Simulation summary

Zn4P6ON12 (100) surface in I-43m, top layer half a layer of P, then 2 Zn, from the bulk band edges | r2SCAN | ionization potential: 6.75 eV
SrCu2S2 in Pnma, (100) surface, ending in half a plane of Sr over S, from the bulk band edges | r2SCAN | ionization potential: 3.36 eV